At the PBE0@PBE level, the (11-20) surface of Mg3P2 (P-3m1) (6.2 Å film) shows an ionisation energy of 5.4 eV.
At the revPBE+D3 level, a two-dimensional structure of BiSbTe3 (R3m) (number of layers: 2) shows an ionisation energy of 4.8 eV.
At the PBEsol level, the (110) surface of chalcopyrite InGaP2 (I-42d) (6.0 Å film) shows an ionisation energy of 5.3 eV.
At the SCAN level, Ga2AlAsSb2 (11-20) (P3m1) (t_film = 8.5 Å) shows an ionisation energy of 4.9 eV.
According to vdW-DF, the (100) surface of Pb5Se3Te2 (C2/m) (12.7 Å film) has an ionisation energy of 4.8 eV.
At the PBE level, a neutral missing As atom in a sheet of As2Se3 (30-site supercell) (remark: doubtful) shows an ionisation energy of 4.8 eV.
At the PBE+D3 level, HInO2 (100) (Pmn2_1) (t_film = 10.0 Å) shows an ionisation energy of 6.5 eV.
According to PBEsol, the (001) surface of AgO (I41/a) (11.5 Å film) has an ionisation energy of 5.9 eV.
According to LDA, SnGeSiN4 (010) (P2_1/m) (t_film = 7.8 Å) has an ionisation energy of 5.9 eV.
At the revPBE+D3(BJ) level, Sb2AsS2 (110) (C2/m) (t_film = 3.7 Å) shows an ionisation energy of 4.9 eV.
According to MS2, a sheet of Bi2BrICl4 (remark: doubtful) has an ionisation energy of 7.5 eV.
At the HSE06 level, the (100) surface of InGaAlAs3 (Imm2) (6.2 Å film) shows an ionisation energy of 5.4 eV.
According to r2SCAN, Li2ZrN2 (10-11) (P-3m1) (t_film = 7.5 Å) has an ionisation energy of 3.4 eV.
At the PBE level, a two-dimensional structure of GeAsSe shows an ionisation energy of 5.7 eV.
At the PBE level, a sheet of TaWS4 (Cm) (1 layer) shows an ionisation energy of 5.7 eV.
According to PBEsol, rutile SnO2 (100) (t_film = 11.9 Å) has an ionisation energy of 8.1 eV. As measured, SnO2 (P42/mnm) has an ionisation energy of 7.9 eV.
At the PBE+D3 level, orthorhombic Cd2SnO4 (010) (t_film = 15.2 Å) shows an ionisation energy of 5.9 eV.
According to PBE, MgO (001) (t_film = 8.4 Å) has an ionisation energy of 5.2 eV. Measurements on MgO (Fm-3m) find an ionisation energy of 6.7 eV (MIES).
At the r2SCAN level, InGa2P3 (100) (Imm2) (t_film = 7.9 Å) shows an ionisation energy of 5.6 eV.
At the r²SCAN+rVV10 level, a two-dimensional structure of AgBP2S6 (C2) (number of layers: 2) shows an ionisation energy of 5.9 eV.
According to PBE, a two-dimensional structure of PtAsBr (P3m1) (number of layers: 2) (remark: doubtful) has an ionisation energy of 5.5 eV.